First-principles data

Formula, Case, Functional, Remark, ⁹¹Zr quadrupole coupling constant CQ [MHz], Spin-up minus spin-down electron count in the atom's Voronoi cell [electrons]
m-zirconium(IV) oxide, "Sc_Zr center, charge 0, spin 1/2, about C1 symmetry, nucleus: Zr with 7 O at 2.04 to 2.24 Å, 2.17 Å from the atom with the most spin", r2SCAN on HSE06 geometries, "a lower, rearranged state exists", 8.57, -0.015